[DFT-LDA] AuAsTe (No. 12), (100)-oriented surface, film 17.7 angstroms in thickness: calculated E_gap = 0.00 eV
[HSE06+D3(BJ)] MoReS3Se (No. 10), free-standing 2D crystal, N = 2 layers: E_vac − EF = 4.36 eV
[hybrid DFT (HSE06)] ordered Mg0.25Zn0.75Se (No. 121), point defect Ag_{Zn} (site 1 of 2), site fraction 1/12: calculated energy separation between the highest filled and lowest empty states = 0.000 eV
[hybrid DFT (HSE06)] Y3RuO7 (C2221) (remark: not the ground state): calculated max. energy gap near EF = 2.158 eV, calculated energy separation between the highest filled and lowest empty states = 2.158 eV, maximum atom-resolved spin moment = 1.862 Bohr magnetons
[DFT-LDA] Pd3Cu (No. 194), (0001)-oriented surface, film 8.9 angstroms in thickness (remark: doubtful: it includes the strain energy of another functional's geometry): surface formation energy = 1.80 J/m²
[DFT (PBEsol)] CsLaSTe (No. 160), neutral point defect V_{Cs}, 28-atom supercell (remark: doubtful): M_tot per cell = 0.317 Bohr magnetons, maximum atom-resolved spin moment = 0.037 Bohr magnetons
[PBEsol+DMFT] SrAgCrSe3 (P21/m): largest lasting magnetic moment of any d shell in the paramagnetic regime = 3.278 Bohr magnetons, max. d-shell μ_inst = 3.471 Bohr magnetons
[DFT (PBEsol)] Rb2NbO3F, (100)-cut slab, slab thickness of about 10 Å: valence band maximum below the vacuum level = 3.79 eV
[r²SCAN+D3(BJ)] CaPd2P2 (No. 10), point defect Zr_{Ca}, site fraction 1/6: N(E) within ~0.4 eV of EF = 0.388 states/eV per atom
[DFT (r2SCAN)] Hf2Ti3Rh (No. 166), point defect Co_{Rh}, site fraction 1/4: unit-cell edge length a = 5.544 angstrom, c-axis lattice parameter = 12.02 angstrom, average distance from the impurity site to the 6 nearest atoms = 2.471 angstrom, per-atom volume change ΔV/V0 = -1.023 %
[TM] MgSc2Au (P4/mmm), neutral Mg-on-Au antisite, 32-atom cell: N(E) within ~0.4 eV of EF = 0.756 states/eV per atom
[DFT (r2SCAN)] La2Pd5P2 (No. 123), neutral point defect C_{i}, 36-atom supercell: maximum displacement of a host atom from its unrelaxed position = 0.497 angstrom
[EAM (force field)] Mg3Zr4 (I4/mmm): volume per atom = 22.3 Å³/atom
[hybrid DFT (HSE06)] Ag2Al3 (No. 166): N(E) within ~0.2 eV of EF = 0.192 states/eV per atom
[DFT (r2SCAN)] MoAl5 (No. 167), point defect Hg_{Al} (next to 9 Al and 3 Mo), site fraction 1/40: substitution energy = 1.35 eV
[SG4] ZrBrCl, neutral Br-on-Cl antisite in a sheet, 36-atom cell: calculated max. energy gap near EF = 0.507 eV, calculated energy separation between the highest filled and lowest empty states = 0.507 eV
[PET-OMat-S (machine-learned potential)] Rb4Mg4Bi3As (No. 107): bulk modulus = 17 GPa
[DFT (r2SCAN)] In2NAs (Pmc21), (110) surface, 6.7 Å film: valence band maximum below the vacuum level = 5.29 eV
[hybrid DFT (HSE06)] Hf3NbN4 (R-3m), (11-20) surface, 7.9 Å film: calculated E_gap = 0.00 eV
[DFT (r2SCAN)] TiCo3Al2 (Cmmm): net spin moment = 0.21 Bohr magnetons per atom
[optPBE-vdW] NiC4N2H8O4 (No. 12), free-standing 2D crystal, N = 2 layers: harmonic mean of the directional hole effective masses = 1.100 m_0, maximum atom-resolved spin moment = 1.557 Bohr magnetons
[DFT-LDA] rhodium (Rh): N(E) within ~0.4 eV of EF = 1.412 states/eV per atom
[SCAN] Mg5Cd3S8 (P-4), neutral Mg-on-Cd antisite (site 2 of 2), 32-atom cell, from the pure elements (remark: doubtful: it includes the strain energy of another functional's geometry): ΔEf = -1.75 eV
[DFT (PBEsol)] K2Sb2SeTe3 (No. 1), neutral point defect Te_{Se}, 32-atom cell, μi = μi(pure element): ΔEf = 0.41 eV
[DFT (PBEsol)] Pd4AgSn, (100)-cut slab, ~8 Å thick, indexed on the ordered crystal's axes, outermost Pd replaced by Ni: net spin moment = 0.03 Bohr magnetons per atom
[rigid-ion Morse (force field)] Ca2MgO3 (No. 164): volume per atom = 12.2 Å³/atom
[DFT (r2SCAN)] Sr2Pd (Pnma), (001) surface, 14.5 Å film: E_vac − EF = 2.54 eV
[DFT (r2SCAN)] La2CrO6 (No. 15), (001)-oriented surface, film 4.0 angstroms in thickness: electron affinity = 2.80 eV
[HISS] LaCu2P2 (No. 139): N(E) within ~0.2 eV of EF = 0.251 states/eV per atom
[DFT-LDA] CoNi3Cu2Al6 (No. 38), point defect Pb_{Al} (next to 6 Al, 2 Cu and 6 Ni), site fraction 1/12 (remark: doubtful: it includes the strain energy of another functional's geometry): substitution energy = 2.79 eV
[r²SCAN+D4] ordered Ga0.75Al0.25N (No. 160), (11-20)-oriented surface, film 4.7 angstroms in thickness: surface formation energy = 2.45 J/m²
[PBEsol+DMFT] Ni2Sn3, (0001)-cut slab, about 12 Å thick, with indium in place of the outermost tin: largest lasting magnetic moment of any d shell in the paramagnetic regime = 0.039 Bohr magnetons, max. d-shell μ_inst = 0.954 Bohr magnetons, quasi-particle mass in units of the bare band mass = 1.136